Calculated properties

Crystal & Space group & Theory & Enthalpy of formation [eV per atom] \\
\hline
Al$_4$FeY & #51 & r2SCAN meta-GGA & -0.41 \\